{"compound": "AlN (aluminum nitride)", "system": "Ir incorporated on the Al sublattice (Ir_{Al}), charge +1, spin 1/2, about C1 symmetry, nucleus: N with 3 Al at 1.89 to 1.92 Å and 1 Ir at 1.98 Å, 1.98 Å from the atom with the most spin", "method": "DFT-HSE06", "principal ¹⁴N hyperfine value (smallest in size) [MHz]": -1.91, "principal ¹⁴N hyperfine value (middle in size) [MHz]": -4.32, "principal ¹⁴N hyperfine value (largest in size) [MHz]": 10.6, "core-polarization part of the isotropic ¹⁴N hyperfine coupling [MHz]": -3.43}
{"compound": "GaN (gallium nitride)", "system": "complex formed by Li incorporated on the Ga sublattice and Ge incorporated on the Ga sublattice (Li_{Ga}–Ge_{Ga}), charge +1, spin 1, about C1 symmetry, nucleus: N with 3 Ga at 1.95 to 1.96 Å and 1 Li at 2.22 Å, 3.54 Å from the atom with the most spin", "method": "DFT-HSE06", "principal ¹⁴N hyperfine value (smallest in size) [MHz]": -4.94, "principal ¹⁴N hyperfine value (middle in size) [MHz]": -5.27, "principal ¹⁴N hyperfine value (largest in size) [MHz]": 48.1, "core-polarization part of the isotropic ¹⁴N hyperfine coupling [MHz]": -18.0}
{"compound": "sinoite (disilicon dinitride oxide)", "system": "complex formed by a N antisite on the O site and B incorporated on the Si sublattice (N_{O}–B_{Si}), charge -1, spin 1/2, about C1 symmetry, nucleus: N with 3 Si at 1.71 to 1.74 Å, 2.72 Å from the atom with the most spin", "method": "DFT-HSE06", "principal ¹⁴N hyperfine value (smallest in size) [MHz]": 6.17, "principal ¹⁴N hyperfine value (middle in size) [MHz]": 6.25, "principal ¹⁴N hyperfine value (largest in size) [MHz]": 12.3, "core-polarization part of the isotropic ¹⁴N hyperfine coupling [MHz]": -1.74}
{"compound": "beta-Si3N4", "space_group": "P63/m", "system": "interstitial Rh, charge +2, spin 1/2, about Ci symmetry, nucleus: N with 3 Si at 1.75 to 1.76 Å and 1 Rh at 2.49 Å, 2.49 Å from the atom with the most spin, mean of 2 alike", "method": "DFT-HSE06", "principal ¹⁴N hyperfine value (smallest in size) [MHz]": 10.8, "principal ¹⁴N hyperfine value (middle in size) [MHz]": 10.9, "principal ¹⁴N hyperfine value (largest in size) [MHz]": 27.0, "core-polarization part of the isotropic ¹⁴N hyperfine coupling [MHz]": -5.03}
{"compound": "θ-Al2O3", "space_group": "C2/m", "system": "N on O's site next to a vacancy of O, charge 0, spin 1/2, on the O site with 3 Al at a mean 1.83 Å and the O site with 4 Al at a mean 1.93 Å, about Cs symmetry, nucleus: N with 4 Al at 1.83 to 1.92 Å, part of the defect, 4.12 Å from the atom with the most spin", "method": "DFT-HSE06", "remark": "this charge is never the stable one", "principal ¹⁴N hyperfine value (smallest in size) [MHz]": 8.48, "principal ¹⁴N hyperfine value (middle in size) [MHz]": 8.49, "principal ¹⁴N hyperfine value (largest in size) [MHz]": 14.4, "core-polarization part of the isotropic ¹⁴N hyperfine coupling [MHz]": -1.69}
{"compound": "BN (boron nitride)", "space_group": "F-43m, no. 216", "system": "complex formed by a N vacancy and S incorporated on the N sublattice (V_{N}–S_{N}), charge +1, spin 1/2, about Cs symmetry, nucleus: N with 4 B at 1.54 to 1.56 Å, 3.15 Å from the atom with the most spin, mean of 2 alike", "method": "DFT-HSE06", "remark": "a lower, rearranged state exists", "principal ¹⁴N hyperfine value (smallest in size) [MHz]": 8.66, "principal ¹⁴N hyperfine value (middle in size) [MHz]": 8.74, "principal ¹⁴N hyperfine value (largest in size) [MHz]": 12.3, "core-polarization part of the isotropic ¹⁴N hyperfine coupling [MHz]": -0.82}